First-principles data

## RhCoZnSn in F-43m, (110) surface, 8.6 Å film
LDA results
magnetic moment: 0.01 μB per atom

## GeSiO4 in Cmmm
GW (G0W0 from r²SCAN) results
theoretical smallest direct gap: 6.134 eV

## Sn2SiSe3S in Cm
HSE results
theoretical band gap: 1.24 eV

## VRuCoSi3 in R3m, neutral cobalt-site vacancy (v_Co), 24-atom simulation cell
MS1 results
density of states within about 0.4 eV of the Fermi level: 0.508 states/eV per atom